Within DFT (r2SCAN), monoclinic silver chromium titanium sulfide Ag2CrTi2S6 [C2/m] is found to have an energy offset ΔE to the next same-spin valence band of 0.54 eV.
Within DFT (r2SCAN), orthorhombic RaCuTe2O7 [Ama2] is found to have an energy offset ΔE to the next same-spin valence band of 0.01 eV.
orthorhombic CaMn2O2(PO4)2 [Fddd] was studied in r2SCAN+U, where its energy offset ΔE to the next same-spin valence band equals 0.20 eV.
Within r2SCAN+U, orthorhombic bismuth cobaltite [Pnma] is found to have an energy offset ΔE to the next same-spin valence band of 0.24 eV.
Within DFT (r2SCAN), MnSc2Se2S2 [Cm] is found to have an energy offset ΔE to the next same-spin valence band of 0.05 eV.
NaGaCr4S8 [F-43m] was studied in DFT (r2SCAN), where its energy offset ΔE to the next same-spin valence band equals 0.00 eV.
LuV2O6 [P-1] was studied in r2SCAN+U, where its energy offset ΔE to the next same-spin valence band equals 0.00 eV.
trigonal potassium calcium molybdenum fluoride KCaMoF6 [P-31c] was studied in r2SCAN+U, where its energy offset ΔE to the next same-spin valence band equals 0.00 eV.
Within r2SCAN+U, tetragonal LiFe(SeO3)2 [I-42d] is found to have an energy offset ΔE to the next same-spin valence band of 0.00 eV.
trigonal ytterbium ruthenium oxide YbRu2O6 [P-31m] was studied in DFT (r2SCAN), where its energy offset ΔE to the next same-spin valence band equals 0.38 eV.
Within r2SCAN+U, orthorhombic strontium iron fluoride SrFeF5 [Immm] is found to have an energy offset ΔE to the next same-spin valence band of 0.70 eV.
triclinic CeB2O4Cl [P-1] was studied in r2SCAN+U, where its energy offset ΔE to the next same-spin valence band equals 0.00 eV and its energy offset to the valence-band maximum of the other spin channel equals 1.93 eV.
rhombohedral NaNpSeS [R3m] was studied in r2SCAN+rVV10, where its energy offset ΔE to the next same-spin valence band equals 0.30 eV.
Within DFT (r2SCAN), tetragonal rubidium barium iridium oxide RbBa2IrO4 [I4/mmm] is found to have an energy offset ΔE to the next same-spin valence band of 0.33 eV.
monoclinic C12H16Br2CuN8 [C2/c] was studied in r2SCAN+rVV10, where its energy offset ΔE to the next same-spin valence band equals 0.00 eV and its energy offset to the valence-band maximum of the other spin channel equals 0.42 eV.
CaEu(CN2)Br2 [Cm] was studied in DFT (r2SCAN), where its energy offset ΔE to the next same-spin valence band equals 0.00 eV.